Simulation summary

hexagonal SiO2 [P61]
functional: r2SCAN meta-GGA
misfit strain for the best symmetry-preserving match to 4H-SiC(0001): 13.8 %
smallest commensurate supercell area on 4H-SiC(0001) with strain ≤ 2%: 131 Å²
strain ε of the best simple, symmetry-retaining epitaxial fit to 4H-SiC(0001): 13.8 %
ε_misfit on 4H-SiC(0001) (best simple lattice match): 13.8 %